{"formula": "aluminum nitride", "case": "Pd_Al, charge +2, spin 1/2, about Cs symmetry, nucleus: Al with 4 N at 1.86 to 1.94 Å, 3.14 Å from the atom with the most spin, mean of 4 alike", "xc": "hybrid DFT (HSE06)", "quadrupole coupling eQVzz/h of ²⁷Al [MHz]": 7.69, "field-gradient asymmetry η": 0.48, "net spin on the atom (in its Voronoi cell) [electrons]": 0.000, "net s spin on the atom (in its PAW sphere) [electrons]": -0.001, "net p spin on the atom (in its PAW sphere) [electrons]": -0.002, "net d spin on the atom (in its PAW sphere) [electrons]": 0.001}
{"formula": "α-alumina", "sg": "R-3c", "case": "Ni_i, charge +3, spin 1/2, about Ci symmetry, nucleus: Al with 6 O at 1.80 to 2.12 Å, 2.85 Å from the atom with the most spin, mean of 2 alike", "xc": "DD-PBE0 on HSE06 geometries", "quadrupole coupling eQVzz/h of ²⁷Al [MHz]": 3.09, "net spin on the atom (in its Voronoi cell) [electrons]": -0.001}